When Ru2NiCu5 [P3m1] is calculated with DFT-r2SCAN, the calculated band gap is 0.00 eV.
When Sc₆YGaN₈ [C2] is calculated with DFT-r2SCAN, the hole mass (harmonic mean over directions) is 0.381 m_e.
We ran DFT-HSE06 on ZrNiCuSi2 [I-4m2] and found that its formation energy is -0.72 eV/atom.
We ran DFT-PBEsol on In₂AlP₂As [Cm] and found that its electron effective mass is 0.08 m_e.
When ordered Sr₀.₇₅Ca₀.₂₅NiO₂ [Pm] is calculated with DFT-PBEsol, the magnetic moment is 0.34 μB/atom.
When VRe2 [Fd-3m] (on the lattice of VMn2) is calculated with MACE-MPA-0 (machine-learned potential), the longitudinal speed of sound in a polycrystal is 7.700 km/s, the transverse speed of sound in a polycrystal is 3.069 km/s and the elastic Debye temperature is 455.3 K.
When Zr₄WC₄ [I4/m] is calculated with DFT-r2SCAN, the bulk modulus is 211 GPa.
When Mg2Mn2S3Te [R3m] is calculated with DFT-PBEsol, the bulk modulus is 54 GPa.
When Pb₅SiO₈ [P-1] is calculated with r2SCAN+rVV10 (remark: doubtful), the hole mass (harmonic mean over directions) is 1.089 m_e.
When Sr₂BiNbO₆ [C2/m] (in the Ba₂BiNbO₆ lattice) is calculated with DFT-r2SCAN, the mean distance to the nearest neighbour is 2.170 Å and the mean distance from the Sr site to its 5 nearest neighbours is 2.639 Å.
When Nb₄Mo₃Ru [Pmmm] is calculated with r2SCAN-L (remark: doubtful: it includes the strain energy of another functional's geometry), the formation energy is -0.20 eV/atom.
When HfNb₂Si₂C₅ [R3m] (-4.5% (0001) biaxial strain, out-of-plane dimension fixed) is calculated with DFT-PBEsol, the density of states within about 0.2 eV of the Fermi level is 0.402 states/eV per atom, the energy relative to the unstrained cell is 80.06 meV/atom and the mean in-plane stress, positive in tension is -24.20 GPa.
We ran DFT-r2SCAN on IrAg₂Ni [I4/mmm] (in the IrCo₂Ni lattice) and found that its mean distance to the nearest neighbour is 2.505 Å and its mean distance from the Ag site to its 12 nearest neighbours is 2.511 Å.
When hexagonal ZrO [P-62m] is calculated with MS0, the density of states within about 0.2 eV of the Fermi level is 0.028 states/eV per atom.
When ordered Ta₀.₇₅Nb₀.₂₅Ru [I4/mmm] is calculated with PET-MAD-S 1.6 (machine-learned potential), the bulk modulus is 200 GPa.
We ran DFT-PBEsol on ordered Cs₀.₅K₀.₅NbO₃ [Amm2] (remark: without LO-TO splitting) and found that its highest zone-center phonon is 768 cm-1.